Computed values

Q: What does B3LYP-D4/C-PCM with 12 explicit outer waters give for [Cr(NH3)2(OH)(H2O)3]²⁺(aq) (octahedral, quartet)?
A: The mean chromium–ammonia bond length is 2.075 Å, the mean bond length ⟨Cr–OH⟩ is 1.923 Å, the average Cr–OH₂ bond length is 2.043 Å, the number of H-bonds donated to outer-shell waters is 10 and the number of hydrogen bonds accepted from outer-sphere water molecules is 4.

Task: estimate the B3LYP-D4/C-PCM with 12 explicit outer waters result for [Cr(NH3)6]³⁺(aq) (octahedral, quartet).
Answer: mean chromium–ammonia bond length 2.087 Å, number of H-bonds donated to outer-shell waters 12 and number of hydrogen bonds accepted from outer-sphere water molecules 0.00